Simulation summary

## wurtzite AlAs (P63mc), (11-20) surface, 10.1 Å film
DFT (PBEsol) results
ionization energy: 5.46 eV
measured: AlAs (F-43m): ionisation energy 6 eV

## GaAgBr4 (C2/m), sheet, 1 monolayer
PBE+D3(BJ) results
ionization energy: 6.04 eV

## Ga3Al2As4Sb (Imm2), (010) surface, 4.1 Å film
DFT (PBEsol) results
ionization energy: 4.92 eV

## GeTiO4 (Cmmm), (100) slab, d_slab = 12.8 Å
DFT (PBEsol) results
ionization energy: 7.61 eV

## ZnGaInO4 (R3m), (11-20) slab, d_slab = 6.6 Å
PBEsol+D3(BJ) results
ionization energy: 6.38 eV

## AlGa2As3 (Imm2), (100) slab, d_slab = 10.2 Å
rSCAN results
ionization energy: 5.40 eV

## ordered SnS0.5Se0.5 (Pmc21), sheet, thickness of 2 layers
rev-vdW-DF2 results
remark: doubtful
ionization energy: 4.61 eV

## Al2GaP3 (P3m1), (11-20) slab, d_slab = 7.7 Å
HSE06 hybrid DFT results
ionization energy: 6.13 eV

## alpha-PbO2-type GeO2, (001) slab, d_slab = 9.7 Å
PBE0@PBE results
ionization energy: 9.31 eV

## NaAsF6, (001) film, roughly 8 angstroms thick, using the ordered phase's crystallographic axes, outermost fluorine atoms replaced by chlorine
DFT-LDA results
ionization energy: 8.06 eV

## wurtzite SiGe (P63mc), (11-20) surface, 9.9 Å film, hydrogen-capped
DFT (PBEsol) results
ionization energy: 4.59 eV

## SnGe2Se3 (Cm), (010) slab, d_slab = 8.0 Å
DFT-LDA results
ionization energy: 4.98 eV

## cubic diamond (C), (111) slab, 22.7-Å-thick slab passivated with hydrogen
DFT (PBEsol) results
ionization energy: 3.41 eV

## In2GaAs3 (Imm2), (100) surface, 4.2 Å film
DFT (PBE) results
ionization energy: 5.12 eV

## InTe (P63/mmc), sheet, 1 monolayer
DFT-LDA results
ionization energy: 5.69 eV

## Al3BN4, sheet
HSE06@PBE results
ionization energy: 6.22 eV